DFT results

1. AgCuAl2 (R3m): DFT (r2SCAN) electronic density of states near the Fermi level (within about 0.4 eV) 0.289 states/eV per atom
2. C15 Ir2Sc, Pt at the Ir position, Pt doping level: 6.25%: DFT (LDA) electronic density of states near the Fermi level (within about 0.4 eV) 0.782 states/eV per atom
3. W4ZrHf (F-43m, cubic): WC electronic density of states near the Fermi level (within about 0.4 eV) 0.475 states/eV per atom
4. WTa (Cmmm, orthorhombic), Fe at the W position, Fe doping level: 6.25%: DFT-PBEsol electronic density of states near the Fermi level (within about 0.4 eV) 0.680 states/eV per atom